Simulation summary

HfNbZr4Ti2Si8 [Pm] / PW91 (remark: doubtful: it includes the strain energy of another functional's geometry) / mixing energy relative to HfZr2TiSi4 and NbZr2TiSi4 in the Pm structure: -4.151 meV atom⁻¹